| compound | symmetry | system | lab value | theory | remark | result |
|---|---|---|---|---|---|---|
| PbSc$_{2}$ZrO$_{6}$ | #14 | - | - | DFT (PBEsol) | - | electron effective mass 0.57 m_e |
| Ti$_{3}$Sn | #221 | uniaxially strained by -1.5% along [001] | unstrained Ti3Sn (P63/mmc): density 6 g/cm³ | DFT (PBE) | - | density 6.042 g/cm³; mean distance to the nearest neighbour 2.933 Å; shortest distance from Ti to its first shell of neighbours 2.933 Å; longest distance from Ti to its first shell of neighbours 2.965 Å; mean transverse strain 0.693 % |
| ordered Hg$_{0.5}$Zn$_{0.5}$Se | #156 | - | - | LAK | - | volume 27.4 Å³/atom |
| ordered Mg$_{2}$Cd$_{0.5}$Zn$_{0.5}$As$_{2}$ | #6 | - | - | GLLB-SC | - | calculated band gap 1.21 eV |
| HfTaAlC | P-3m1 | +2.4% uniaxial strain along [0001], other dimensions held | - | DFT (PBEsol) | - | calculated band gap 0.00 eV |
| ordered Al$_{0.5}$In$_{0.5}$GaO$_{3}$ | #164 | biaxially strained by +1.5% in the (10$\bar{1}$0) plane | - | DFT (PBEsol) | doubtful | hole mass (harmonic mean over directions) 1.481 m_e |
| GdGa$_{2}$AlO$_{6}$ | #146 | uniaxially strained by +0.75% along [0001] | - | MACE-MPA-0 (machine-learned potential) | - | energy relative to the unstrained cell 0.378 meV/atom; uniaxial stress, positive in tension 1.515 GPa |
| Mn2GaAl2Si | P4mm | - | - | r²SCAN+rVV10 | - | magnetic moment 0.68 μB/atom |
| CdZnAsI | #160 | biaxially strained by -3% in the (0001) plane | - | DFT (LDA) | - | energy relative to the unstrained cell 23.88 meV/atom; mean in-plane stress, positive in tension -4.536 GPa |
| AuPt | #123 | - | - | DFT (PBEsol) | - | elastic constant C13 203.1 GPa; elastic constant C33 259.4 GPa; elastic constant C44 50.08 GPa; Poisson's ratio (Hill average) 0.417; longitudinal speed of sound in a polycrystal 3.709 km/s; transverse speed of sound in a polycrystal 1.399 km/s |
| GaAlNAs | #156 | - | - | MACE-MPA-0 (machine-learned potential) | - | lowest optical phonon at the zone centre (negative if imaginary) 133.1 cm⁻¹ |
| Cs$_{2}$HgTe | #225 | - | - | vdW-DF-C09 | - | Poisson's ratio (Hill average) 0.306; longitudinal speed of sound in a polycrystal 2.359 km/s; transverse speed of sound in a polycrystal 1.246 km/s; elastic Debye temperature 120.8 K |
| ordered Hf$_{0.5}$Ti$_{0.5}$CuGe | #63 | - | - | DFT (PBE) | - | density of states within about 0.4 eV of the Fermi level 0.377 states/eV per atom; energy relative to the I4mm order 0.862 meV/atom |
| CoNbSi$_{2}$ | #47 | fixed CoVSi$_{2}$ cell | - | DFT (r2SCAN) | - | magnetic moment 0.00 μB/atom |
| Sn2Ge2SeTe3 | - | sheet, -0.8% biaxial strain in its plane | - | rev-vdW-DF2 | doubtful: the gap is so narrow that the bands may be inverted | hole mass (harmonic mean over directions) 0.090 m_e |
| NaBiZr$_{2}$O$_{6}$ | #146 | biaxially strained by -2% in the (10$\bar{1}$0) plane | - | DFT (r2SCAN) | - | calculated smallest direct gap 3.540 eV |
| half-Heusler HfNiSi | - | external pressure of 4 GPa | - | DFT (PBE) | - | calculated smallest direct gap 1.121 eV |
| MoSSe | #186 | uniaxially strained by +1.6% along [1$\bar{1}$00] | - | PBE+D3(BJ) | - | lowest optical phonon at the zone centre (negative if imaginary) 32.20 cm⁻¹ |
| RhPt | #166 | biaxially strained by -1.6% in the (0001) plane | - | DFT (PBEsol) | - | lowest optical phonon at the zone centre (negative if imaginary) 122.6 cm⁻¹ |
| Au$_{3}$TaS$_{2}$Te$_{2}$ | #35 | biaxially strained by -1.6% in the (010) plane | - | DFT (r2SCAN) | - | lattice constant a 8.248 Å; lattice constant b 9.010 Å; lattice constant c 5.977 Å; density 8.159 g/cm³; mean distance to the nearest neighbour 2.485 Å; shortest distance from Te to its first shell of neighbours 2.670 Å |
| Ga$_{6}$N$_{5}$P | #8 | biaxially strained by +3% in the (001) plane | - | DFT (PBE) | - | energy relative to the unstrained cell 19.08 meV/atom; mean in-plane stress, positive in tension 7.543 GPa |
| Ag$_{2}$Cu$_{2}$OS | #35 | uniaxially strained by -2% along [100] | - | DFT (PBE) | - | volume 19.1 Å³/atom |
| ordered Si$_{1.5}$Ge$_{0.5}$C | #25 | biaxially strained by +1.6% in the (010) plane | - | DFT (PBEsol) | doubtful: the k-mesh, or the interpolation on it, may be too coarse | energy relative to the unstrained cell 5.812 meV/atom; mean in-plane stress, positive in tension 4.212 GPa |
| HfSn2SSe5 | - | sheet, +0.5% uniaxial strain along a shortest lattice vector | - | DFT (PBE) | doubtful | electron affinity 5.64 eV |
| K2Mn2Ta4O13 | C2/m | - | - | PBE+U | - | magnetic moment 0.48 μB/atom |
| Pb$_{3}$ZrTi$_{2}$O$_{9}$ | #99 | uniaxially strained by -0.5% along [001] | - | DFT (LDA) | - | volume 12.7 Å³/atom |
| Ga$_{4}$Cl$_{7}$ | #166 | - | - | DFT (PBEsol) | - | electron effective mass 0.66 m_e |
| ordered Ge$_{1.5}$Si$_{1.5}$N$_{4}$ | #174 | biaxially strained by +1.5% in the (0001) plane | - | HSE06@PBE | - | calculated band gap 4.40 eV |
| AlAgCu$_{2}$ | #164 | - | - | DFT (PBEsol) | - | mean Fermi velocity 8.191 10⁵ m/s; shear modulus (Hill average) 44.40 GPa; Young's modulus (Hill average) 119.6 GPa; elastic constant C11 181.0 GPa; elastic constant C12 108.8 GPa; elastic constant C13 88.90 GPa |
| IrPtGeSi | #31 | - | - | DFT (PBE) | - | density of states within about 0.2 eV of the Fermi level 0.140 states/eV per atom |
| MgSnAs$_{2}$ | #160 | uniaxially strained by -1.5% along [0001] | - | DFT (PBE) | - | lattice constant a 4.355 Å; lattice constant c 20.75 Å; density 4.281 g/cm³; mean distance to the nearest neighbour 2.605 Å; shortest distance from Sn to its first shell of neighbours 2.567 Å; longest distance from Sn to its first shell of neighbours 2.754 Å |
| PtNiSi$_{2}$ | #31 | - | - | DFT (PBE) | - | lattice constant a 3.523 Å; lattice constant b 5.402 Å; lattice constant c 5.836 Å; density 9.267 g/cm³; mean distance to the nearest neighbour 2.366 Å; shortest distance from Ni to its first shell of neighbours 2.371 Å |